DFT results

harmonic transition-state theory on RPBE//rev-vdW-DF2 gives the decomposition of an adsorbed EtCp ligand to adsorbed cyclo[C(CH$_{2}$CH$_{2}$)CHCHCHCH] and adsorbed H on Mo(110) a log10 of the forward rate constant in s⁻¹ (200 °C) of 3.4, a log10 of the forward rate constant in s⁻¹ (300 °C) of 4.9, a log10 of the forward rate constant in s⁻¹ (400 °C) of 6.0 and a log10 of the backward rate constant in s⁻¹ (300 °C, per site at unit coverages) of 3.7.
harmonic transition-state theory on r²SCAN+rVV10//rev-vdW-DF2 predicts that RuH(PF$_{2}$)(PF$_{3}$)$_{2}$* → Ru(PF$_{2}$)(PF$_{3}$)$_{2}$* + H* on Ru(0001) (remark: the same calculation in rev-vdW-DF2 missed its lab check on barriers) has a log10 of the forward rate constant in s⁻¹ (200 °C) of 10.6, a log10 of the forward rate constant in s⁻¹ (300 °C) of 11.1, a log10 of the forward rate constant in s⁻¹ (400 °C) of 11.5 and a log10 of the backward rate constant in s⁻¹ (300 °C, per site at unit coverages) of 11.1.
harmonic transition-state theory on rev-vdW-DF2 gives Al(CH$_{3}$)ClI(ads) → Al(CH$_{3}$)Cl(ads) + I(ads) on Al-terminated θ-phase CuAl$_{2}$(001) (remark: this method missed its lab check on barriers) a log10 of the forward rate constant in s⁻¹ (200 °C) of 10.9, a log10 of the forward rate constant in s⁻¹ (300 °C) of 11.2, a log10 of the forward rate constant in s⁻¹ (400 °C) of 11.5, a log10 of the backward rate constant in s⁻¹ (300 °C, per site at unit coverages) of 11.5 and a log10 of the reaction probability per collision from the gas (300 °C) of 0.0.
harmonic transition-state theory on optB88-vdW//rev-vdW-DF2 predicts that the reaction Si(CH3)(N(C(CH3)(NCH3))(CH3))* → SiN(C(CH3)(NCH3))(CH3)* + CH3* on Ir(111) (remark: the same calculation in rev-vdW-DF2 missed its lab check on barriers) has a log10 of the forward rate constant in s⁻¹ (200 °C) of -3.5, a log10 of the forward rate constant in s⁻¹ (300 °C) of -0.5, a log10 of the forward rate constant in s⁻¹ (400 °C) of 1.5 and a log10 of the backward rate constant in s⁻¹ (300 °C, per site at unit coverages) of 4.3.